compound	case	theory	remark	result
a-Ga-Zn-O (cation ratio Ga:Zn = 1:2)	O atom (neighbours Ga at 1.83 Å (which has 3 O), Zn at 1.93 Å (4 O), Zn at 1.96 Å (4 O); 2.92 Å from the defect) at an O vacancy (charge +1; the missing O was bonded to 1 Ga and 3 Zn; nearest metals Ga at 2.0 Å, Zn at 2.2 Å, Zn at 2.3 Å, Zn at 2.7 Å and Zn at 3.3 Å)	r2SCAN meta-GGA	a learned potential made the glass; this form is never the stable one in HSE06	net s spin on the atom (in its PAW sphere) 0.007 electrons; net p spin on the atom (in its PAW sphere) 0.077 electrons
a-Ga-Zn-O (cation ratio Ga:Zn = 1:1)	O atom (neighbours Ga at 1.90 Å (which has 4 O), Ga at 1.96 Å (4 O), Zn at 1.99 Å (3 O), Zn at 2.19 Å (4 O); 2.9 Å from the defect) at an O vacancy holding one H (charge 0; as H on metal; the missing O was bonded to 1 Ga and 2 Zn; nearest metals Ga at 1.6 Å, Zn at 1.7 Å, Zn at 2.3 Å, Ga at 3.2 Å and Ga at 3.4 Å)	LAK on r2SCAN geometries	a learned potential made the glass; this form is never the stable one in HSE06	net s spin on the atom (in its PAW sphere) 0.004 electrons; net p spin on the atom (in its PAW sphere) 0.044 electrons
a-In–Ga–Zn–O with cation ratio In:Ga:Zn = 1:4:1	H atom (neighbours Ga at 1.57 Å (which has 3 O), Zn at 1.66 Å (4 O); nearest O at 2.24 and 2.65 Å) at an O vacancy holding one H (charge 0; as H on metal; the missing O was bonded to 1 In, 2 Ga and 1 Zn; nearest metals Ga at 1.8 Å, Zn at 2.1 Å, In at 2.3 Å, Ga at 2.5 Å and Ga at 3.5 Å)	HSE06 on r2SCAN geometries	a learned potential made the glass; it may ionize in a larger cell; this form is never the stable one in HSE06	net s spin on the atom (in its PAW sphere) 0.002 electrons
InGaZnO₄ with an amorphous structure	In atom (neighbours O at 2.05, 2.10, 2.17, 2.19 and 2.21 Å; nearest metal Ga at 2.97 Å; 2.49 Å from the defect) at an O vacancy (charge +1; the missing O was bonded to 3 In and 1 Zn; nearest metals In at 1.8 Å, Zn at 1.9 Å, In at 2.5 Å, In at 2.6 Å and Ga at 3.5 Å)	LAK on r2SCAN geometries	a learned potential made the glass; this form is never the stable one in HSE06	net s spin on the atom (in its PAW sphere) -0.001 electrons; net p spin on the atom (in its PAW sphere) -0.001 electrons; net d spin on the atom (in its PAW sphere) 0.001 electrons
a-In–Ga–Zn–O with cation ratio In:Ga:Zn = 4:2:3	In atom (neighbours O at 2.09, 2.11, 2.16, 2.18 and 2.20 Å; nearest metal In at 3.22 Å; 4.87 Å from the defect) at an O vacancy (charge +1; the missing O was bonded to 3 In; nearest metals In at 1.9 Å, In at 2.2 Å, In at 2.3 Å, Ga at 3.0 Å and Zn at 3.1 Å)	HSE06 on r2SCAN geometries	a learned potential made the glass; it may ionize in a larger cell; this form is never the stable one in HSE06	net s spin on the atom (in its PAW sphere) 0.005 electrons; net p spin on the atom (in its PAW sphere) 0.003 electrons; net d spin on the atom (in its PAW sphere) 0.001 electrons
a-In–Ga–Zn–O with cation ratio In:Ga:Zn = 1:3:6	H atom (neighbours Zn at 1.74 Å (which has 3 O), Zn at 1.75 Å (3 O); nearest O at 2.42 and 2.45 Å) with the most spin in its sphere at interstitial H (charge 0; as H on metal; nearest metals Zn at 1.7 Å, Zn at 1.7 Å, Ga at 2.8 Å, Zn at 2.8 Å and Zn at 3.1 Å)	r2SCAN meta-GGA	a learned potential made the glass; the structure isn't a minimum in HSE06; this form is never the stable one in HSE06	net s spin on the atom (in its PAW sphere) 0.166 electrons
a-In–Ga–Zn–O with cation ratio In:Ga:Zn = 5:1:3	Ga atom (neighbours O at 1.82, 1.83 and 1.86 Å; nearest metal Zn at 2.84 Å; 1.65 Å from the defect) with the most spin in its sphere at an O vacancy (charge +1; the missing O was bonded to 1 In, 1 Ga and 1 Zn; nearest metals Ga at 1.6 Å, Zn at 1.7 Å, In at 2.3 Å, Zn at 3.4 Å and In at 3.5 Å)	HSE06 on r2SCAN geometries	a learned potential made the glass; it may ionize in a larger cell; this form is never the stable one in HSE06	net s spin on the atom (in its PAW sphere) 0.065 electrons; net p spin on the atom (in its PAW sphere) 0.094 electrons; net d spin on the atom (in its PAW sphere) 0.015 electrons
a-Ga-Zn-O (cation ratio Ga:Zn = 5:1)	Ga atom (neighbours O at 1.88, 1.88, 1.92, 1.93 and 2.14 Å; nearest metal Ga at 2.85 Å; 4.86 Å from the defect) at an O vacancy (charge +1; the missing O was bonded to 3 Ga; nearest metals Ga at 1.6 Å, Ga at 2.3 Å, Ga at 2.5 Å, Ga at 2.9 Å and Ga at 3.3 Å)	LAK on r2SCAN geometries	a learned potential made the glass; it may ionize in a larger cell; this form is never the stable one in HSE06	net s spin on the atom (in its PAW sphere) 0.003 electrons; net p spin on the atom (in its PAW sphere) 0.001 electrons; net d spin on the atom (in its PAW sphere) 0.001 electrons
a-In–Ga–Zn–O with cation ratio In:Ga:Zn = 2:3:1	In atom (neighbours O at 2.09, 2.10, 2.10 and 2.25 Å; nearest metal Ga at 3.21 Å; 2.03 Å from the defect) with the most spin in its sphere at an O vacancy holding one H (charge 0; as H on metal; the missing O was bonded to 2 In, 1 Ga and 1 Zn; nearest metals In at 1.9 Å, In at 2.0 Å, In at 2.6 Å, In at 2.8 Å and Ga at 3.4 Å)	HSE06 on r2SCAN geometries	a learned potential made the glass; this form is never the stable one in HSE06	net s spin on the atom (in its PAW sphere) 0.073 electrons; net p spin on the atom (in its PAW sphere) 0.036 electrons; net d spin on the atom (in its PAW sphere) 0.014 electrons
amorphous Ga2O3	Ga atom (neighbours O at 1.81, 1.86, 1.87 and 1.89 Å; nearest metal Ga at 2.93 Å; 4.45 Å from the defect) at an O vacancy (charge +1; the missing O was bonded to 3 Ga; nearest metals Ga at 1.7 Å, Ga at 1.7 Å, Ga at 2.5 Å, Ga at 3.1 Å and Ga at 3.1 Å)	r2SCAN meta-GGA	a learned potential made the glass; this form is never the stable one in HSE06	net s spin on the atom (in its PAW sphere) 0.003 electrons; net p spin on the atom (in its PAW sphere) 0.002 electrons; net d spin on the atom (in its PAW sphere) 0.000 electrons
a-In-Zn-O (cation ratio In:Zn = 1:3)	Zn atom (neighbours O at 1.85, 1.87 and 2.24 Å; nearest metal Zn at 2.67 Å; 2.44 Å from the defect) at an O vacancy (charge +1; the missing O was bonded to 2 In and 2 Zn; nearest metals In at 2.0 Å, Zn at 2.4 Å, In at 2.5 Å, Zn at 2.7 Å and Zn at 2.8 Å)	r2SCAN meta-GGA	a learned potential made the glass; it may ionize in a larger cell; this form is never the stable one in HSE06	net s spin on the atom (in its PAW sphere) 0.011 electrons; net p spin on the atom (in its PAW sphere) 0.019 electrons; net d spin on the atom (in its PAW sphere) 0.018 electrons
a-In–Ga–Zn–O with cation ratio In:Ga:Zn = 1:3:2	Ga atom (neighbours O at 1.81, 1.83 and 1.86 Å; nearest metal Zn at 2.82 Å; 1.77 Å from the defect) with the most spin in its sphere at an O vacancy (charge +1; the missing O was bonded to 2 Ga and 1 Zn; nearest metals Ga at 1.8 Å, Ga at 1.8 Å, Zn at 2.1 Å, Ga at 2.9 Å and Zn at 3.5 Å)	HSE06 on r2SCAN geometries	a learned potential made the glass; this form is never the stable one in HSE06	net s spin on the atom (in its PAW sphere) 0.050 electrons; net p spin on the atom (in its PAW sphere) 0.079 electrons; net d spin on the atom (in its PAW sphere) 0.010 electrons
amorphous In-Ga-Zn oxide (In:Ga:Zn = 2:1:2)	O atom (neighbours Ga at 2.01 Å (which has 5 O), In at 2.09 Å (3 O), In at 2.23 Å (6 O), In at 2.49 Å (6 O); 3.33 Å from the defect) at an O vacancy holding one H (charge 0; as H on metal; the missing O was bonded to 2 In and 1 Ga; nearest metals Ga at 1.6 Å, In at 1.8 Å, In at 3.2 Å, Ga at 3.2 Å and Zn at 3.5 Å)	r2SCAN meta-GGA	a learned potential made the glass; this form is never the stable one in HSE06	net s spin on the atom (in its PAW sphere) 0.004 electrons; net p spin on the atom (in its PAW sphere) 0.048 electrons
amorphous In-Ga-Zn oxide (In:Ga:Zn = 1:1:4)	H atom (neighbours Zn at 1.76 Å (which has 4 O), Zn at 1.88 Å (5 O); nearest O at 2.26 and 2.57 Å) at interstitial H (charge 0; as H on metal; nearest metals Zn at 1.8 Å, Zn at 1.9 Å, Zn at 2.9 Å, Zn at 2.9 Å and Ga at 3.2 Å)	LAK on r2SCAN geometries	a learned potential made the glass; this form is never the stable one in HSE06	net s spin on the atom (in its PAW sphere) 0.208 electrons
amorphous In-Ga-Zn oxide (In:Ga:Zn = 2:1:3)	O atom (neighbours Zn at 2.06 Å (which has 4 O), In at 2.20 Å (5 O), In at 2.24 Å (5 O), In at 2.53 Å (6 O), In at 2.54 Å (6 O); 2.89 Å from the defect) at an O vacancy holding one H (charge 0; as H on metal; the missing O was bonded to 2 In, 1 Ga and 1 Zn; nearest metals In at 1.7 Å, In at 1.8 Å, Ga at 2.5 Å, Zn at 2.6 Å and Zn at 3.2 Å)	LAK on r2SCAN geometries	a learned potential made the glass; this form is never the stable one in HSE06	net s spin on the atom (in its PAW sphere) 0.004 electrons; net p spin on the atom (in its PAW sphere) 0.053 electrons
a-In-Ga-O (cation ratio In:Ga = 1:1)	O atom (neighbours Ga at 1.83 Å (which has 3 O), In at 2.14 Å (5 O), In at 2.21 Å (6 O); 2.89 Å from the defect) at an O vacancy (charge +1; the missing O was bonded to 3 Ga; nearest metals Ga at 1.9 Å, Ga at 2.1 Å, Ga at 2.3 Å, Ga at 3.3 Å and In at 3.4 Å)	r2SCAN meta-GGA	a learned potential made the glass; the structure isn't a minimum in HSE06; it may ionize in a larger cell; this form is never the stable one in HSE06	net s spin on the atom (in its PAW sphere) 0.005 electrons; net p spin on the atom (in its PAW sphere) 0.040 electrons
amorphous In-Ga oxide (In:Ga = 1:5)	In atom (neighbours O at 2.09, 2.15, 2.33 and 2.44 Å; nearest metal Ga at 2.85 Å; 3.11 Å from the defect) with the most spin in its sphere at an O vacancy holding one H (charge 0; as H on metal; the missing O was bonded to 3 Ga; nearest metals Ga at 1.7 Å, Ga at 1.9 Å, Ga at 2.2 Å, In at 3.1 Å and Ga at 3.4 Å)	r2SCAN meta-GGA	a learned potential made the glass; this form is never the stable one in HSE06	net s spin on the atom (in its PAW sphere) 0.199 electrons; net p spin on the atom (in its PAW sphere) 0.071 electrons; net d spin on the atom (in its PAW sphere) 0.001 electrons
a-In–Ga–Zn–O with cation ratio In:Ga:Zn = 1:1:2	O atom (neighbours Zn at 1.98 Å (which has 4 O), Zn at 2.00 Å (4 O), In at 2.17 Å (6 O), In at 2.22 Å (6 O); 4.87 Å from the defect) at interstitial H (charge 0; as H on metal; nearest metals Zn at 1.7 Å, Zn at 2.0 Å, Ga at 2.6 Å, Ga at 3.3 Å and In at 3.3 Å)	r2SCAN meta-GGA	a learned potential made the glass; the structure isn't a minimum in HSE06; this form is never the stable one in HSE06	net s spin on the atom (in its PAW sphere) 0.001 electrons; net p spin on the atom (in its PAW sphere) 0.054 electrons
amorphous Ga-Zn oxide (Ga:Zn = 2:1)	Zn atom (neighbours O at 1.92, 1.92 and 2.00 Å; nearest metal Ga at 2.62 Å; 4.79 Å from the defect) at an O vacancy holding one H (charge 0; as H on metal; the missing O was bonded to 2 Ga and 1 Zn; nearest metals Zn at 1.8 Å, Ga at 1.8 Å, Ga at 2.4 Å, Ga at 3.0 Å and Ga at 3.3 Å)	r2SCAN meta-GGA	a learned potential made the glass; this form is never the stable one in HSE06	net s spin on the atom (in its PAW sphere) 0.028 electrons; net p spin on the atom (in its PAW sphere) 0.039 electrons; net d spin on the atom (in its PAW sphere) 0.024 electrons
amorphous In-Ga-Zn oxide (In:Ga:Zn = 1:2:1)	O atom (neighbours Ga at 1.81 Å (which has 3 O), Ga at 1.84 Å (4 O); 2.44 Å from the defect) at interstitial H (charge 0; as H on metal; nearest metals Ga at 1.7 Å, Ga at 2.7 Å, In at 2.9 Å, Ga at 3.0 Å and Ga at 3.1 Å)	LAK on r2SCAN geometries	a learned potential made the glass; this form is never the stable one in HSE06	net s spin on the atom (in its PAW sphere) 0.004 electrons; net p spin on the atom (in its PAW sphere) 0.230 electrons
a-Ga-Zn-O (cation ratio Ga:Zn = 1:5)	Zn atom (neighbours O at 1.91, 1.93 and 1.93 Å; nearest metal Zn at 2.95 Å; 1.92 Å from the defect) at an O vacancy (charge +1; the missing O was bonded to 4 Zn; nearest metals Zn at 1.7 Å, Zn at 1.9 Å, Zn at 2.1 Å, Zn at 2.5 Å and Zn at 3.4 Å)	r2SCAN meta-GGA	a learned potential made the glass; this form is never the stable one in HSE06	net s spin on the atom (in its PAW sphere) 0.007 electrons; net p spin on the atom (in its PAW sphere) 0.017 electrons; net d spin on the atom (in its PAW sphere) 0.009 electrons
amorphous In-Zn oxide (In:Zn = 1:2)	In atom (neighbours O at 2.08, 2.14, 2.15, 2.15 and 2.27 Å; nearest metal Zn at 3.05 Å; 4.98 Å from the defect) at an O vacancy (charge +1; the missing O was bonded to 1 In and 2 Zn; nearest metals Zn at 1.9 Å, In at 2.0 Å, Zn at 2.9 Å, Zn at 3.3 Å and Zn at 3.4 Å)	r2SCAN meta-GGA	a learned potential made the glass; it may ionize in a larger cell; this form is never the stable one in HSE06	net s spin on the atom (in its PAW sphere) 0.002 electrons; net p spin on the atom (in its PAW sphere) 0.001 electrons; net d spin on the atom (in its PAW sphere) 0.000 electrons
a-In–Ga–Zn–O with cation ratio In:Ga:Zn = 3:1:2	O atom (neighbours Ga at 1.89 Å (which has 4 O), In at 2.19 Å (4 O), In at 2.20 Å (6 O), In at 2.57 Å (5 O); 3.39 Å from the defect) at an O vacancy (charge +1; the missing O was bonded to 1 In, 1 Ga and 2 Zn; nearest metals Ga at 1.8 Å, In at 2.0 Å, Zn at 2.6 Å, Zn at 2.8 Å and Zn at 2.9 Å)	HSE06 on r2SCAN geometries	a learned potential made the glass; the structure isn't a minimum in HSE06; this form is never the stable one in HSE06	net s spin on the atom (in its PAW sphere) 0.006 electrons; net p spin on the atom (in its PAW sphere) 0.061 electrons
a-In-Zn-O (cation ratio In:Zn = 1:5)	Zn atom (neighbours O at 1.89, 1.92 and 1.96 Å; nearest metal Zn at 2.75 Å; 1.67 Å from the defect) at an O vacancy (charge +1; the missing O was bonded to 1 In and 3 Zn; nearest metals Zn at 1.3 Å, Zn at 1.7 Å, Zn at 2.3 Å, In at 2.6 Å and Zn at 3.3 Å)	r2SCAN meta-GGA	a learned potential made the glass; it may ionize in a larger cell; this form is never the stable one in HSE06	net s spin on the atom (in its PAW sphere) 0.042 electrons; net p spin on the atom (in its PAW sphere) 0.049 electrons; net d spin on the atom (in its PAW sphere) 0.010 electrons